First-principles data

formula; system; functional; remark; result
calcium- and silicon-codoped wurtzite AlN, with 16.7% and 16.7% of cation sites occupied, respectively; (0001) film at +2% biaxial strain, one quasi-random Al32Ca8Si8N48 cell, single domain; PBEsol; not checked against measurements; "piezoelectric constant e33 1.62 C/m²; piezoelectric constant e31 -0.45 C/m²; piezoelectric constant e15 -0.23 C/m²; piezoelectric constant e31,f of a clamped film -1.10 C/m²"
wurtzite AlN with 16.7% Y on the cation sublattice; (0001) film at +2% biaxial strain, one quasi-random Al40Y8N48 cell, single domain; PBEsol; not checked against measurements; "piezoelectric constant e33 2.32 C/m²; piezoelectric constant e31 -0.66 C/m²; piezoelectric constant e15 -0.25 C/m²; piezoelectric constant e31,f of a clamped film -1.77 C/m²"
wurtzite Ga0.75Sc0.25N with In on 4.17% of the cation sites; stress-free, one quasi-random Ga34Sc12In2N48 cell, single domain; r2SCAN; not checked against measurements; "piezoelectric constant e33 1.43 C/m²; piezoelectric constant e31 -0.49 C/m²; piezoelectric constant e15 -0.26 C/m²; piezoelectric constant e31,f of a clamped film -1.13 C/m²"
magnesium- and zirconium-codoped wurtzite AlN, with 8.33% and 8.33% of cation sites occupied, respectively; (0001) film at +3% biaxial strain, one quasi-random Al40Mg4Zr4N48 cell, single domain; r2SCAN; not checked against measurements; "piezoelectric constant e33 2.68 C/m²; piezoelectric constant e31 -0.48 C/m²; piezoelectric constant e15 -0.11 C/m²; piezoelectric constant e31,f of a clamped film -1.84 C/m²"
polar orthorhombic (Pca21) Hf0.25Zr0.75O2 with uncompensated vacancies on 3.12% of the O sites; stress-free, one quasi-random Zr24Hf8O62 cell, single domain, axis 1 the long one and 3 along the polarization as counted from fluorite; LDA; not checked against measurements; "piezoelectric constant e33 -2.07 C/m²; piezoelectric constant e31 -1.12 C/m²; piezoelectric constant e32 -1.57 C/m²; piezoelectric constant e15 -0.18 C/m²; piezoelectric constant e24 0.75 C/m²"
magnesium- and silicon-codoped wurtzite AlN, with 12.5% and 12.5% of cation sites occupied, respectively; stress-free, one quasi-random Al36Mg6Si6N48 cell, single domain; r²SCAN+rVV10; not checked against measurements; "piezoelectric constant e33 1.48 C/m²; piezoelectric constant e31 -0.58 C/m²; piezoelectric constant e15 -0.32 C/m²; piezoelectric constant e31,f of a clamped film -1.03 C/m²"
polar orthorhombic (Pca21) ZrO2 with B on 6.25% of the cation sites and compensating vacancies on 1.56% of the O sites; stress-free, one quasi-random Zr30B2O63 cell, single domain, axis 1 the long one and 3 along the polarization as counted from fluorite; LDA; not checked against measurements; "piezoelectric constant e33 -0.77 C/m²; piezoelectric constant e31 -0.53 C/m²; piezoelectric constant e32 -1.23 C/m²; piezoelectric constant e15 -0.06 C/m²; piezoelectric constant e24 0.69 C/m²"
oxygen-deficient ferroelectric o-phase ZrO2 (Pca2_1), uncompensated, O-site vacancy fraction 1.56%; (001) film at 0% biaxial strain, Zr32O63 cell, single domain, axis 1 the long one and 3 along the polarization as counted from fluorite; r2SCAN; not checked against measurements; "piezoelectric constant e33 -1.65 C/m²; piezoelectric constant e31 -1.82 C/m²; piezoelectric constant e32 -1.87 C/m²; piezoelectric constant e15 -0.28 C/m²; piezoelectric constant e24 0.73 C/m²"
wurtzite ZnO with S on 4.17% of the anion sites; stress-free, Zn48O46S2 cell, single domain; LDA; not checked against measurements; "piezoelectric constant e33 1.29 C/m²; piezoelectric constant e31 -0.66 C/m²; piezoelectric constant e15 -0.51 C/m²; piezoelectric constant e31,f of a clamped film -1.31 C/m²"
polar orthorhombic (Pca21) ZrO2 with Ba on 6.25% of the cation sites and compensating vacancies on 3.12% of the O sites; (001) film at +2% biaxial strain, one quasi-random Zr30Ba2O62 cell, single domain, axis 1 the long one and 3 along the polarization as counted from fluorite; PBEsol; not checked against measurements; "piezoelectric constant e33 -2.82 C/m²; piezoelectric constant e31 -3.07 C/m²; piezoelectric constant e32 -3.41 C/m²; piezoelectric constant e15 -0.96 C/m²; piezoelectric constant e24 0.15 C/m²"
sodium- and indium-codoped wurtzite ZnO, with 4.17% and 4.17% of cation sites occupied, respectively; stress-free, one quasi-random Zn44Na2In2O48 cell, single domain; LDA; not checked against measurements; "piezoelectric constant e33 1.40 C/m²; piezoelectric constant e31 -0.68 C/m²; piezoelectric constant e15 -0.53 C/m²; piezoelectric constant e31,f of a clamped film -1.45 C/m²"
Zn0.67Mg0.33O:Se (wurtzite, 2.08% of anion sites substituted); stress-free, one quasi-random Zn32Mg16O47Se cell, single domain; HSE06; not checked against measurements; "piezoelectric constant e33 1.33 C/m²; piezoelectric constant e31 -0.57 C/m²; piezoelectric constant e15 -0.42 C/m²; piezoelectric constant e31,f of a clamped film -1.24 C/m²"
wurtzite AlN with 33.3% Y on the cation sublattice; (0001) film at +3% biaxial strain, one quasi-random Al32Y16N48 cell, single domain; r²SCAN+rVV10; not checked against measurements; "piezoelectric constant e33 2.51 C/m²; piezoelectric constant e31 -0.60 C/m²; piezoelectric constant e15 -0.21 C/m²; piezoelectric constant e31,f of a clamped film -2.00 C/m²"
wurtzite Al0.67Sc0.33N with 12.5% Gd on the cation sublattice; stress-free, one quasi-random Al26Sc16Gd6N48 cell, single domain; PBEsol; not checked against measurements; "piezoelectric constant e33 2.80 C/m²; piezoelectric constant e31 -0.79 C/m²; piezoelectric constant e15 -0.26 C/m²; piezoelectric constant e31,f of a clamped film -2.86 C/m²"
zinc- and titanium-codoped wurtzite GaN, with 16.7% and 16.7% of cation sites occupied, respectively; stress-free, one quasi-random Ga32Zn8Ti8N48 cell, single domain; LDA; not checked against measurements; "piezoelectric constant e33 1.05 C/m²; piezoelectric constant e31 -0.46 C/m²; piezoelectric constant e15 -0.24 C/m²; piezoelectric constant e31,f of a clamped film -0.85 C/m²"
wurtzite AlN with 16.7% Sc on the cation sublattice; (0001) film at +3% biaxial strain, one quasi-random Al40Sc8N48 cell, single domain; r²SCAN+rVV10; not checked against measurements; "piezoelectric constant e33 2.87 C/m²; piezoelectric constant e31 -0.57 C/m²; piezoelectric constant e15 -0.09 C/m²; piezoelectric constant e31,f of a clamped film -2.25 C/m²"
w-AlN with 25% Y on the cation sublattice, ordered as complete columns parallel to c; stress-free, Al36Y12N48 cell, single domain; r2SCAN; not checked against measurements; "piezoelectric constant e33 1.76 C/m²; piezoelectric constant e31 -0.66 C/m²; piezoelectric constant e15 -0.41 C/m²; piezoelectric constant e31,f of a clamped film -1.31 C/m²"
wurtzite GaN with 8.33% Sc on the cation sublattice; (0001) film at -3% biaxial strain, one quasi-random Ga44Sc4N48 cell, single domain; r²SCAN+rVV10; not checked against measurements; "piezoelectric constant e33 0.51 C/m²; piezoelectric constant e31 -0.70 C/m²; piezoelectric constant e15 -0.48 C/m²; piezoelectric constant e31,f of a clamped film -0.84 C/m²"
polar orthorhombic (Pca21) ZrO2 with La on 6.25% of the cation sites, Ge on 3.12% of the cation sites and compensating vacancies on 1.56% of the O sites; stress-free, one quasi-random Zr29La2GeO63 cell, single domain, axis 1 the long one and 3 along the polarization as counted from fluorite; LDA; not checked against measurements; "piezoelectric constant e33 -1.27 C/m²; piezoelectric constant e31 -0.38 C/m²; piezoelectric constant e32 -1.15 C/m²; piezoelectric constant e15 0.35 C/m²; piezoelectric constant e24 0.67 C/m²"
wurtzite AlN with Ca on 8.33% of the cation sites and Ge on 8.33% of the cation sites; stress-free, one quasi-random Al40Ca4Ge4N48 cell, single domain; PBEsol; not checked against measurements; "piezoelectric constant e33 1.50 C/m²; piezoelectric constant e31 -0.57 C/m²; piezoelectric constant e15 -0.39 C/m²; piezoelectric constant e31,f of a clamped film -1.10 C/m²"
wurtzite Al0.67Sc0.33N with 2.08% B on the cation sublattice; stress-free, one quasi-random Al31Sc16BN48 cell, single domain; LDA; not checked against measurements; "piezoelectric constant e33 2.99 C/m²; piezoelectric constant e31 -0.84 C/m²; piezoelectric constant e15 -0.26 C/m²; piezoelectric constant e31,f of a clamped film -3.09 C/m²"
HfO2 (polar orthorhombic Pca2₁) doped with La on 6.25% of the cation sublattice and charge-balanced by vacancies on 1.56% of O sites; (111) film at 0% biaxial strain, one quasi-random Hf30La2O63 cell, single domain, axis 1 the long one and 3 along the polarization as counted from fluorite; LDA; not checked against measurements; "piezoelectric constant e33 -1.49 C/m²; piezoelectric constant e31 -1.26 C/m²; piezoelectric constant e32 -1.39 C/m²; piezoelectric constant e15 -0.18 C/m²; piezoelectric constant e24 0.66 C/m²"
yttrium- and germanium-doped Pca2_1 Hf0.5Zr0.5O2 with the two dopants on 6.25% and 3.12% of the cation sites respectively and 1.56% of the O sites vacant for charge compensation; stress-free, one quasi-random Zr15Hf14Y2GeO63 cell, single domain, axis 1 the long one and 3 along the polarization as counted from fluorite; HSE06; "not checked against measurements; functionals disagree widely"; piezoelectric constant e33 -0.81 C/m²
lithium- and phosphorus-codoped wurtzite AlN, with 8.33% and 8.33% of cation sites occupied, respectively; stress-free, one quasi-random Al40Li4P4N48 cell, single domain; PBEsol; not checked against measurements; "piezoelectric constant e33 1.41 C/m²; piezoelectric constant e31 -0.58 C/m²; piezoelectric constant e15 -0.31 C/m²; piezoelectric constant e31,f of a clamped film -1.10 C/m²"